Computed values

V at an W site in a-W₂N, arithmetic mean over sites by PBEsol on r2SCAN geometries (remark: not checked against measurements; a learned potential made the glass; sites were chosen for an easy hop of the host's atom) → binding energy to a neighbouring W vacancy (positive if they attract) -0.11 eV, barrier to hop into a neighbouring W vacancy 1.13 eV, activation energy of the vacancy hop relative to W's own (barrier difference less binding) -0.35 eV
a-InGaZnO (In:Ga:Zn = 1:2:1), O atom (bonded to 2 In and 1 Zn; 3.61 Å from the defect) at interstitial H (charge -1; as H on metal; nearest metals In at 1.8 Å, Ga at 2.2 Å, Ga at 2.7 Å, Zn at 3.1 Å and In at 3.1 Å) by r²SCAN (remark: such values missed their lab check; a learned potential made the glass; usually not the lowest form at this charge) → quadrupole coupling C_Q of ¹⁷O 5.64 MHz, field-gradient asymmetry η 0.35
reaction Ru(chd)(CO)3* → Ru(CO)3* + chd* on Ru(0001) precovered with 1.3 chd per nm², 1.59 nm² cell, chd: 1,3-cyclohexadiene by RPBE//rev-vdW-DF2 (remark: the search may have missed a lower arrangement of the layer) → activation barrier from the adsorbed reactant 1.59 eV, energy of the transition state relative to the gas-phase reactant 0.75 eV
amorphous SiO2 with 4.1 OH per nm², HfCl4 adsorbed on a full inhibitor layer of bis(dimethylamino)dimethylsilane (bound by SiMe2(NMe2)2 + H* → SiC4H12N* + C2H7N; 2.1 per nm²), less one molecule per cell,, 1.45 nm² cell by r2SCAN+rVV10 (remark: not checked against measurements; one patch of a glass that a learned potential made; the reference layer relaxed to a lower form; the slab has a lower form) → molecular adsorption energy (negative if bound) -1.16 eV
Sc-substituted polar orthorhombic Hf₀.₇₅Zr₀.₂₅O₂ with Sc on 6.25% of cation sites and 1.56% of the O sites vacant to compensate it, zero pressure, one Hf₂₃Zr₇Sc₂O₆₃ SQS by r2SCAN+rVV10 → mean Bader charge of Sc 2.12 e, mean Bader charge of Hf 2.73 e, mean Bader charge of Zr 2.69 e, mean Bader charge of O -1.36 e
gaseous Ti(OMe)4(OH2)⁻, doublet, in loosely held pieces, anion of: aquatetramethoxotitanium by ωB97X-D3(BJ) → Hirshfeld charge on the Ti atom 0.49 e, Hirshfeld spin population on the Ti atom 0.89
WC (tungsten carbide) [P6̄m2, no. 187], isolated 2.41 nm thick (0001) slab, 17 atomic layers, W-terminated on both sides, T = 300 K, transport along [112̄0] by PBEsol + non-self-consistent spin-orbit coupling on rescaled r2SCAN geometries (remark: not checked against measurements) → ballistic conductance per width (Fermi level shifted by -0.2 eV) 13.0 G₀/nm, ballistic conductance per width (Fermi level shifted by -0.1 eV) 11.3 G₀/nm, ballistic conductance per width (Fermi level shifted by +0.1 eV) 9.90 G₀/nm, ballistic conductance per width (Fermi level shifted by +0.2 eV) 8.91 G₀/nm
clean RuAl(110) surface, C atom (in C2CoNO3; bonded to O and Co) of reacted Co(CO)3(NO) (split into C2CoNO3 (on Al and Ru) and CO (on Ru)), adsorbed at a surface density of 1.00 × 10¹⁴ per cm² by r2SCAN on r2SCAN+rVV10 geometries (remark: other products may be lower) → Bader charge of C (ground state) 1.01 e, Bader charge of C (with the core hole, counting its charge) 0.38 e, adsorbate's gain of Bader electrons with the core hole (which overstates the charge transfer) 0.99
a-InGaZnO (In:Ga:Zn = 2:1:1), O atom (bonded to 2 In, 1 Ga and 1 Zn; 3.23 Å from the defect) at interstitial H (charge +1; as a hydroxyl; nearest metals Ga at 2.4 Å, In at 2.5 Å, Zn at 2.6 Å, In at 2.6 Å and Zn at 3.0 Å) by LAK on r2SCAN geometries (remark: such values missed their lab check; a learned potential made the glass) → quadrupole coupling C_Q of ¹⁷O -3.11 MHz
amorphous In-Zn oxide (In:Zn = 1:3), O atom (bonded to 1 In and 3 Zn; 3.54 Å from the defect) at an O vacancy holding one H (charge +1; as H on metal; the missing O was bonded to 2 In and 2 Zn; nearest metals Zn at 1.8 Å, Zn at 2.3 Å, In at 2.5 Å, In at 2.6 Å and Zn at 2.8 Å) by LAK on r2SCAN geometries (remark: such values missed their lab check; a learned potential made the glass) → quadrupole coupling C_Q of ¹⁷O -2.34 MHz
MgO (magnesium oxide), carbon substitutional on oxygen (CO), charge +2, spin 1, about C2v symmetry, nucleus: Mg with 5 O at 2.01 to 2.14 Å and 1 C at 2.29 Å, 2.29 Å from the atom with the most spin, mean of 2 alike by PBEsol on HSE06 geometries (remark: this charge is never the stable one; the isotropic part lacks core polarization) → isotropic ²⁵Mg hyperfine coupling a -5.54 MHz, axial ²⁵Mg hyperfine coupling b (A∥ = a + 2b) -0.97 MHz
a-InGaZnO (In:Ga:Zn = 4:1:1), O atom (bonded to 4 In; 3.29 Å from the defect) at an O vacancy (charge 0; the missing O was bonded to 3 In and 1 Ga; nearest metals Ga at 1.5 Å, In at 1.8 Å, In at 2.3 Å, In at 2.8 Å and In at 3.8 Å) by r²SCAN (remark: not checked against measurements; a learned potential made the glass; with the core hole its sign may differ) → initial-state O 1s binding-energy shift (relative to its element's mean in the defect-free film) 0.03 eV, initial-state O 1s binding-energy shift (relative to the same atom without the defect) -0.01 eV
added Sb atom in a-Si₃N₄, Fermi energy at midgap by r2SCAN+rVV10 on r2SCAN geometries (remark: not checked against measurements; a learned potential made the glass; the guest binds to a flaw of the glass in some cells) → most stable charge state 0.00 e
In₂O₃ (amorphous), In atom (neighbours O at 2.12, 2.13, 2.17, 2.19, 2.20 and 2.36 Å; nearest metal In at 3.22 Å; 3.09 Å from the defect) at interstitial H (charge +1; as a hydroxyl; nearest metals In at 2.5 Å, In at 2.6 Å, In at 2.9 Å, In at 3.1 Å and In at 3.3 Å) by r²SCAN (remark: not checked against measurements; a learned potential made the glass; the structure isn't a minimum in HSE06; without the cell's charged background, about 0.2 eV higher per unit of positive charge; with the core hole its sign may differ) → initial-state In 1s binding-energy shift (relative to its element's mean in the defect-free film) 0.34 eV, initial-state In 1s binding-energy shift (relative to the same atom without the defect) 0.61 eV
a free-standing (101) film of 5 cation layers cut from tetragonal (P42/nmc) Hf0.5Zr0.5O2, indexed on a 3.6 × 3.6 × 5.2 Å cell, Hf and Zr in alternate planes, with 3 H2O taken up on each face per 45 Å² cell by r2SCAN+rVV10 (remark: not checked against measurements; it may have no barrier to the lower form; sensitive to the arrangement of H; only metastable) → change from the bulk in the spacing between cation layers 1 and 2 (counted from the face with the higher vacuum level) 3.1 %, change from the bulk in the spacing between cation layers 2 and 3 (counted from the face with the higher vacuum level) 1.1 %, change from the bulk in the spacing between cation layers 3 and 4 (counted from the face with the higher vacuum level) 1.0 %, change from the bulk in the spacing between cation layers 4 and 5 (counted from the face with the higher vacuum level) 2.2 %
Ge (germanium) [Fd3̄m, no. 227], B substituting for Ge at the (111) coherent twin boundary, charge 0, carrier retained (heavily doped case), bulk site taken as zero by r2SCAN (VASP) (remark: not checked against measurements) → site energy (1.2 Å from the fault's middle, in hexagonal stacking) 0.062 eV, site energy (2.1 Å from the fault's middle, in cubic stacking) 0.012 eV, site energy (4.5 Å from the fault's middle, in cubic stacking) -0.001 eV, site energy (5.3 Å from the fault's middle, in cubic stacking) -0.003 eV
the reaction Ni(CH3C(O)CHC(CH2)O)(acac)* → Ni(acac)* + CH3C(O)CHC(CH2)O* on Ni(111), acac: acetylacetonate by RPBE//rev-vdW-DF2 → activation barrier from the adsorbed reactant 0.63 eV
amorphous In-Ga oxide (In:Ga = 1:5), H atom (neighbours Ga at 1.63 Å (which has 3 O), In at 2.19 Å (4 O); nearest O at 2.57 and 2.79 Å) at an O vacancy holding one H (charge 0; as H on metal; the missing O was bonded to 1 In and 2 Ga; nearest metals In at 1.9 Å, Ga at 2.0 Å, Ga at 2.3 Å, Ga at 3.2 Å and Ga at 3.6 Å) by r²SCAN (remark: a learned potential made the glass; this form is never the stable one in HSE06) → net s spin on the atom (in its PAW sphere) 0.046 electrons
amorphous phase of HfSiO₄, one Kr atom, in the ring of 2 Hf, 5 Si and 7 O forming one cell's limiting constriction, whose centre lies 2.26 Å from the nearest atom of the undistorted network, shortest contact 2.74 Å for Kr···O by r2SCAN+rVV10 (remark: a learned potential made the glass) → length of the hop over the barrier 4.0 Å, largest net move of an atom of the glass in the hop over the barrier 0.4 Å, barrier of that single hop from its shallower side (at coarser settings) 0.83 eV, barrier of that single hop from its deeper side (at coarser settings) 0.85 eV
cleavage of free PF₂Br⁺ into PF₂ and Br with the charge retained on the Br fragment by ωB97M-V//ωB97X-D3(BJ) (remark: not checked against measurements) → dissociation energy at 0 K 4.23 eV
anatase titanium dioxide, molybdenum interstitial (Moᵢ), chemical potentials referenced to the elemental phases by rev-vdW-DF2 with HSE06 band edges (remark: a lower state may be missing; an unsure finite-size correction; not checked against measurements) → formation energy with Fermi level in mid gap -3.69 eV, most stable charge with Fermi level in mid gap 6 e
a-InGaZnO (In:Ga:Zn = 10:1:1), O atom (bonded to 3 In and 1 Zn at 2.13 to 2.25 Å), non-defective cell, melt-quench realization 1 by LAK on r2SCAN geometries (remark: such values missed their lab check; a learned potential made the glass) → quadrupole coupling C_Q of ¹⁷O 1.87 MHz
gaseous Ru(CO)4(NH3) by PBE0-D3(BJ) → shortest Ru-C distance (centre to ligand) 1.868 Å, longest Ru-C distance (centre to ligand) 1.936 Å, Ru-N distance (centre to ligand) 2.208 Å, intrinsic atomic orbital charge on the central Ru 0.51 e, Bader charge on the central Ru 0.73 e
amorphous sp²-bonded BN, one HF molecule by transition-state theory on r2SCAN on r2SCAN+rVV10 geometries (remark: not checked against measurements; the glass is a bond-switching model; may hold only below about 10^2 Pa; for the intact gas, which may also react with the glass; may be too low, as a cell with no path isn't counted; uncertain by an order of magnitude or more; a real film may be far more permeable; in some cells the gas reacts beyond the saddle) → log10 of the permeability in mol/(m s Pa) (dilute gas, 25 °C, median over 2 cells) -38.5
SrTiO₃ perovskite with 2 Al on Ti sites and 1 oxygen vacancy per 8 f.u., lowest arrangement found, stress-free, space group Amm2, pseudocubic axes a ≤ b ≤ c by PBEsol (remark: the same calculation in PBEsol on the r2SCAN+rVV10 structure missed its lab check) → optical permittivity along a 5.55, optical permittivity along b 5.55, optical permittivity along c 5.63
180° domain wall on the (101̄0) plane in wurtzite Ga₀.₉₁₇La₀.₀₈₃N, inversion boundary IDB* with zigzag structure, one sample of random alloy disorder on 216 sites by r2SCAN+rVV10 → lattice constant a (of a single domain) 3.244 Å, lattice constant c (of a single domain) 5.263 Å
amorphous In-Ga-Zn oxide (In:Ga:Zn = 2:1:3), O atom (bonded to 2 In and 1 Ga; 3.06 Å from the defect) at an O vacancy holding one H (charge -1; as H on metal; the missing O was bonded to 1 In, 1 Ga and 2 Zn; nearest metals In at 1.9 Å, Ga at 1.9 Å, Zn at 2.4 Å, Zn at 2.4 Å and Zn at 3.4 Å) by r²SCAN (remark: such values missed their lab check; a learned potential made the glass; it may ionize in a larger cell; metals trap two of the electrons, and in HSE06 such forms are almost never as stable as charge +1) → quadrupole coupling C_Q of ¹⁷O 4.43 MHz, field-gradient asymmetry η 0.76
gas-phase reaction SiF3(OEt) → SiF2(OEt) + F by a collision-limit estimate on PBE0-D3(BJ) (remark: not checked against measurements) → log10 of an upper bound on the high-pressure rate constant in s⁻¹ (200 °C) -54.4, log10 of an upper bound on the high-pressure rate constant in s⁻¹ (300 °C) -41.8, log10 of an upper bound on the high-pressure rate constant in s⁻¹ (400 °C) -32.9
InGaZnO₄ (amorphous, low density, 5.53 g/cm³), O atom (bonded to 2 In and 1 Ga; 3.54 Å from the defect) at interstitial H (charge +1; as a hydroxyl; nearest metals Ga at 2.5 Å, In at 2.7 Å, In at 2.7 Å, In at 2.8 Å and Zn at 3.1 Å) by r²SCAN (remark: not checked against measurements; a learned potential made the glass; without the cell's charged background, about 0.2 eV higher per unit of positive charge; with the core hole its sign may differ) → initial-state O 1s binding-energy shift (relative to its element's mean in the defect-free film) -0.23 eV, initial-state O 1s binding-energy shift (relative to the same atom without the defect) 0.15 eV
(0001) face of beta-Si₃N₄ carrying 6.0 OH and 6.0 NH groups per square nanometer, etch step (*N)2(*NH)SiF + HF(g) → (*N)(*NH)SiF2 + *NH (HF breaking the Si-N back bond (to *N)), lateral cell size: 1.50 nm² by RPBE//r2SCAN+rVV10 (remark: not checked against measurements; the surface is metastable, as it has a lower form) → adsorption energy before reaction (negative if bound) -0.21 eV, reaction energy (from the separated reactants to the product) 0.93 eV, reaction energy (from the separated reactants to the product, at the best site found) 0.12 eV
Hf₀.₅Zr₀.₅O₂ (polar orthorhombic, Pca2_1) co-doped with Ga on 6.25% and Sc on 6.25% of cation sites, with charge-compensating vacancies on 3.12% of the O sublattice, zero pressure, one Hf₁₄Zr₁₄Ga₂Sc₂O₆₂ SQS by r2SCAN+rVV10 (remark: not checked against measurements; a more distorted form of the stress-free polar phase is lower) → lattice constant a 5.242 Å, lattice constant b 5.036 Å, lattice constant c 5.063 Å
amorphous In-Ga oxide (In:Ga = 2:1), In atom (neighbours O at 2.06, 2.12, 2.16, 2.19 and 2.20 Å; nearest metal Ga at 2.90 Å; 4.35 Å from the defect) at an O vacancy (charge +1; the missing O was bonded to 2 In and 1 Ga; nearest metals Ga at 1.8 Å, In at 2.2 Å, In at 2.6 Å, In at 3.2 Å and In at 3.4 Å) by HSE06 on r2SCAN geometries (remark: a learned potential made the glass; it may ionize in a larger cell; this form is never the stable one in HSE06) → net s spin on the atom (in its PAW sphere) 0.005 electrons, net p spin on the atom (in its PAW sphere) 0.002 electrons, net d spin on the atom (in its PAW sphere) 0.000 electrons